crystal & symmetry & system & functional & remark & surface energy [J/m2] \\
\hline
InPd$_2$Th$_2$(100) surface & P4/mbm & 15.6 Å thick & PBEsol & - & 1.65 \\
AlZnBa$_2$(11$\bar{2}$0) surface & R3m & 4.5 Å thick & BEEF-vdW & doubtful: it includes the strain energy of another functional's geometry & 0.48 \\
K2NaBi & P63/mmc & (10-10) surface, 14.8 Å film & LDA & doubtful: it includes the strain energy of another functional's geometry & 0.51 \\
TiNb$_5$C$_6$(010) surface & C2/m & 4.7 Å thick & r2SCAN & - & 3.54 \\